At the PBEsol+D3(BJ) level, InAlN2 [P3m1] shows a volume per atom of 12.8 Å^3/atom.
According to GGA-PBE, wurtzite gallium monoarsenide [P6$_3$mc] has a lowest optical-branch frequency at the BZ center (negative for an imaginary mode) of 54.97 1/cm.